Task: estimate the PBEsol result for the calcium scandium sulfide CaScS2 (P4/mmm, tetragonal).
Answer: density of electronic states g(E) within roughly 0.2 eV on either side of the Fermi level 0.341 states/eV per atom, average band velocity magnitude at EF 6.447 10⁵ m/s, Hill shear modulus 56.41 GPa, polycrystalline Young's modulus (Hill) 137.8 GPa, elastic tensor component C11 151.2 GPa and elastic tensor component C12 76.06 GPa